Calculated properties

Q: What does WC give for SrBa₂Si₆ (space group R-3, no. 148) (remark: doubtful: it includes the strain energy of another functional's geometry)?
A: The mixing enthalpy with respect to P-3m1 BaSi₂ and P-3m1 SrSi₂ is 4.788 meV per atom.